Simulation summary

formula	case	method	remark	result
amorphous In-Ga oxide (In:Ga = 1:5)	Ga atom (bonded to 4 O; 3.57 Å from the defect) at interstitial H (charge -1; as a hydroxyl; nearest metals Ga at 2.4 Å, Ga at 2.5 Å, In at 2.6 Å, Ga at 3.0 Å and Ga at 3.1 Å)	LAK on r2SCAN geometries	such values missed their lab check; a learned potential made the glass; metals trap two of the electrons, and in HSE06 such forms are almost never as stable as charge +1	⁷¹Ga quadrupolar coupling constant C_Q -17.2 MHz
amorphous Ga-Zn-O with Ga:Zn = 2:1	Ga atom (bonded to 4 O; to 5 O without the defect; 3.65 Å from the defect) at interstitial H (charge -1; as H on metal; nearest metals Ga at 1.6 Å, Ga at 2.7 Å, Zn at 3.0 Å, Zn at 3.0 Å and Ga at 3.1 Å)	r2SCAN meta-GGA	such values missed their lab check; a learned potential made the glass; usually not the lowest form at this charge	⁷¹Ga quadrupolar coupling constant C_Q -8.9 MHz; electric field gradient asymmetry parameter 0.24
amorphous mixed oxide of indium, gallium and zinc in the atomic proportions 1:4:1	Ga atom (bonded to 6 O; 3.83 Å from the defect) at an O vacancy holding one H (charge -1; as H on metal; the missing O was bonded to 2 Ga; nearest metals Ga at 1.9 Å, Ga at 2.3 Å, Zn at 2.6 Å, Ga at 2.9 Å and Zn at 3.0 Å)	r2SCAN meta-GGA	such values missed their lab check; a learned potential made the glass; metals trap two of the electrons, and in HSE06 such forms are almost never as stable as charge +1; the sign means little, as η is near 1	⁷¹Ga quadrupolar coupling constant C_Q -14.4 MHz; electric field gradient asymmetry parameter 0.92
amorphous Ga2O3	Ga atom (bonded to 4 O; 3.85 Å from the defect) at an O vacancy (charge +2; the missing O was bonded to 3 Ga; nearest metals Ga at 1.9 Å, Ga at 2.4 Å, Ga at 2.7 Å, Ga at 3.0 Å and Ga at 3.2 Å)	HSE06 on r2SCAN geometries	such values missed their lab check; a learned potential made the glass	⁷¹Ga quadrupolar coupling constant C_Q 14.7 MHz
amorphous Ga-Zn-O with Ga:Zn = 5:1	Ga atom (bonded to 4 O; 3.31 Å from the defect) at an O vacancy holding two H (charge 0; as two H on metals; the missing O was bonded to 3 Ga; nearest metals Ga at 1.7 Å, Ga at 1.9 Å, Ga at 2.3 Å, Ga at 3.3 Å and Ga at 3.4 Å)	LAK on r2SCAN geometries	such values missed their lab check; a learned potential made the glass	⁷¹Ga quadrupolar coupling constant C_Q -19.7 MHz
amorphous Ga-Zn oxide (Ga:Zn = 1:1)	Ga atom (bonded to 4 O; 3.48 Å from the defect) at an O vacancy holding one H (charge -1; as H on metal; the missing O was bonded to 2 Ga and 1 Zn; nearest metals Ga at 1.4 Å, Ga at 2.0 Å, Zn at 2.0 Å, Ga at 3.3 Å and Ga at 3.5 Å)	LAK on r2SCAN geometries	such values missed their lab check; a learned potential made the glass; metals trap two of the electrons; includes a lasting rearrangement of the glass	⁷¹Ga quadrupolar coupling constant C_Q -14.8 MHz
amorphous In-Ga-O with In:Ga = 2:1	Ga atom (bonded to 4 O; 3.61 Å from the defect) (the higher in coupling of 2 such) at an O vacancy holding two H (charge +2; as one H on metal and a hydroxyl; the missing O was bonded to 4 In; nearest metals In at 2.1 Å, In at 2.2 Å, In at 2.5 Å, In at 2.6 Å and Ga at 3.6 Å)	HSE06 on r2SCAN geometries	such values missed their lab check; a learned potential made the glass	⁷¹Ga quadrupolar coupling constant C_Q 23.7 MHz
amorphous mixed oxide of indium, gallium and zinc in the atomic proportions 2:3:1	Ga atom (bonded to 5 O; 3.79 Å from the defect) at an O vacancy holding two H (charge +2; as one H on metal and a hydroxyl; the missing O was bonded to 1 In and 2 Ga; nearest metals Ga at 1.8 Å, In at 2.2 Å, Ga at 2.5 Å, Ga at 3.4 Å and Ga at 3.8 Å)	r2SCAN meta-GGA	such values missed their lab check; a learned potential made the glass	⁷¹Ga quadrupolar coupling constant C_Q 17.6 MHz; electric field gradient asymmetry parameter 0.32
amorphous In-Ga-O with In:Ga = 1:2	Ga atom (bonded to 5 O at 1.87 to 2.14 Å), defect-free, quenched sample 7	r2SCAN with semicore states	such values missed their lab check; a learned potential made the glass	⁷¹Ga quadrupolar coupling constant C_Q 18.6 MHz
amorphous In-Ga-O with In:Ga = 1:1	Ga atom (bonded to 4 O; 3.45 Å from the defect) at two interstitial H from a split H2 (charge 0; as one H on metal and a hydroxyl; the metals nearest to either H are In at 1.8 Å, Ga at 2.3 Å, In at 2.7 Å, In at 2.7 Å and In at 2.8 Å)	HSE06 on r2SCAN geometries	such values missed their lab check; a learned potential made the glass	⁷¹Ga quadrupolar coupling constant C_Q 15.4 MHz
amorphous mixed oxide of indium, gallium and zinc in the atomic proportions 1:2:1	Ga atom (bonded to 4 O at 1.82 to 1.87 Å) (the lower in coupling of 2 such), defect-free, quenched sample 7	r2SCAN with semicore states	such values missed their lab check; a learned potential made the glass	⁷¹Ga quadrupolar coupling constant C_Q 11.3 MHz
amorphous Ga-Zn-O with Ga:Zn = 1:2	Ga atom (neighbours O at 1.80, 1.87, 1.89 and 1.89 Å; nearest metal Zn at 2.96 Å; 3.85 Å from the defect) at interstitial H (charge +1; as a hydroxyl; nearest metals Zn at 2.4 Å, Zn at 2.5 Å, Ga at 2.6 Å, Zn at 2.7 Å and Ga at 3.4 Å)	LAK on r2SCAN geometries	such values missed their lab check; a learned potential made the glass; includes a lasting rearrangement of the glass	⁷¹Ga quadrupolar coupling constant C_Q -11.9 MHz; electric field gradient asymmetry parameter 0.87
amorphous mixed oxide of indium, gallium and zinc in the atomic proportions 1:3:6	Ga atom (bonded to 4 O; to 5 O without the defect; 2.38 Å from the defect) at an O vacancy (charge 0; the missing O was bonded to 1 In, 1 Ga and 2 Zn; nearest metals Zn at 1.6 Å, Zn at 1.7 Å, In at 2.2 Å, Ga at 2.4 Å and Zn at 2.8 Å)	LAK on r2SCAN geometries	such values missed their lab check; a learned potential made the glass	⁷¹Ga quadrupolar coupling constant C_Q 33.1 MHz